Within HSE, a V_O+2H defect near the interface of Al₂O₃ on GaAs(001) with an Ga-terminated surface (0.1 Å into the amorphous Al2O3 from interface 1, the upper cation-terminated (001) face of GaAs against Al2O3) (remark: one site in one model) is found to have a M_tot (spin) for charge state +1 of 1 μB and a largest atomic Hirshfeld spin population, on Ga, charge state +1 of 0.38 μB. a C vacancy with added 3 H near the interface of nitrided SiO2 on the polar faces of 4H-SiC (3.8 Å into the 4H-SiC from interface 1, the Si face, (0001), of 4H-SiC against nitrided SiO2) was studied in HSE (remark: one site in one model), where its M_tot (spin) for charge state +1 equals 0.00 μB. V_N + H near the SiO₂/GaN(11̄00) interface (0.5 Å into the GaN from interface 1) was studied in HSE (remark: one site in one model), where its M_tot (spin) for charge state -2 equals 0.00 μB, its H–Ga bond length, the shortest bond of the H atom, in charge state -2 equals 1.528 angstrom and its intrinsic atomic orbital charge, H atom, q = -2 equals -0.11 e. Within HSE, a V_O–NH complex near the a-Al₂O₃/β-Ga₂O₃(2̄01) interface (1.1 Å into the amorphous Al2O3 from interface 1) (remark: one site in one model) is found to have a M_tot (spin) for charge state 0 of 0.00 μB. W on Hf's site near the interface of amorphous HfO2 on monolayer WS2 (5.7 Å into the amorphous HfO2 from interface 1, at a site bonded to 6 O) was studied in HSE06+D3(BJ) (remark: one site in one model), where its M_tot (spin) for charge state +2 equals 0.00 μB, its W–O bond length, the shortest bond of the W atom, in charge state +2 equals 1.759 angstrom and its intrinsic atomic orbital charge, W atom, q = +2 equals 2.05 e. Al vacancy close to the Al₀.₂₅Ga₀.₇₅N(0001)/Al₂O₃ interface (0.8 Å into the Al0.25Ga0.75N from interface 1, the Ga face, (0001), of Al0.25Ga0.75N against Al2O3, at a site bonded to 3 N + 1 O) was studied in HSE (remark: one site in one model), where its M_tot (spin) for charge state -2 equals 1 μB, its minimum cross-vacancy O-N distance, q = -2 equals 3.28 angstrom and its largest atomic Hirshfeld spin population, on N, charge state -2 equals 0.73 μB. Within HSE, an interstitial F atom near the interface of a Si₄O₅N₂ layer on Si(001) (0.6 Å into the amorphous Si4O5N2 from interface 2, bonded to 1 Si at charge +1, bonded to 1 Si at charge -1) (remark: one site in one model; its rebonding leaves an atom further out short of a bond) is found to have a M_tot (spin) for charge state 0 of 1 μB, a F–Si bond length, the shortest bond of the F atom, in charge state 0 of 1.596 angstrom, an intrinsic atomic orbital charge, F atom, q = 0 of -0.54 e and a largest atomic Hirshfeld spin population, on Si, charge state 0 of 0.45 μB. Ga on Hf's site near the interface of amorphous HfO2 on amorphous InGa3Zn2O8 (6.1 Å into the amorphous HfO2 from interface 1, at a site bonded to 7 O) was studied in HSE (remark: one site in one model), where its M_tot (spin) for charge state +1 equals 0.00 μB, its Ga–O bond length, the shortest bond of the Ga atom, in charge state +1 equals 1.884 angstrom and its intrinsic atomic orbital charge, Ga atom, q = +1 equals 1.08 e. interstitial H near the interface of SiO2 on relaxed Si0.25Ge0.75(001) (1.8 Å into the Si0.25Ge0.75 from interface 2, bonded to 1 Ge + 1 Si at charge +1, bonded to 1 Si at charge -1) was studied in HSE (remark: one site in one model), where its M_tot (spin) for charge state +1 equals 0.00 μB, its H–Si bond length, the shortest bond of the H atom, in charge state +1 equals 1.626 angstrom and its intrinsic atomic orbital charge, H atom, q = +1 equals -0.13 e. Within HSE, a Ga dangling bond (backed by three As) with added OH near the interface of Al2O3 on In0.5Ga0.5As(110) (1.1 Å into the In0.5Ga0.5As from interface 1, the upper (110) face of In0.5Ga0.5As against Al2O3) (remark: one site in one model; the passivant also bonds to other atoms) is found to have a M_tot (spin) for charge state 0 of 0.00 μB. N_O-H complex near the a-HfO₂/a-In₃GaZn₂O₈ interface (0.5 Å into the amorphous In3GaZn2O8 from interface 1) was studied in HSE (remark: one site in one model; the passivant doesn't stay bonded at the defect), where its M_tot (spin) for charge state +5 equals 1 μB and its largest atomic Hirshfeld spin population, on N, charge state +5 equals 0.60 μB. interstitial H near the interface of amorphous SiO2 on monolayer MoS2 (5.1 Å into the amorphous SiO2 from interface 2, bonded to 1 O at charge +1, bonded to 1 Si at charge -1) was studied in HSE06+D3(BJ) (remark: one site in one model; its depth differs with its charge), where its M_tot (spin) for charge state -1 equals 0.00 μB, its H–Si bond length, the shortest bond of the H atom, in charge state -1 equals 1.478 angstrom and its intrinsic atomic orbital charge, H atom, q = -1 equals -0.22 e.